Computed values

MoC [P6̄m2, no. 187], rhodium impurity atoms dissolved, Δμi ≤ 0 and vacancy E_f ≥ 0 as the only bounds on the rich limits, no limits from other compounds by RPBE on r2SCAN geometries (remark: not checked against measurements) => equilibrium activation energy for diffusion by the interstitial mechanism, relative to its most stable site (Mo-rich limit) 7.92 eV, equilibrium activation energy for diffusion by the interstitial mechanism, relative to its most stable site (C-rich limit) 8.28 eV